DFT results

With DFT (PBEsol), we obtain for a (001) film of NiSi (about 14 Å thick, with Pt for the outermost Ni) an E_vac − EF of 4.7 eV.